Computed values

Q: What does AM05 give for a neutral Co vacancy in YCo2P2 (P-3m1) (cell size N_atoms = 30)?
A: The near-Fermi-level density of states (DOS, window half-width ≈ 0.4 eV) is 0.682 states/eV per atom.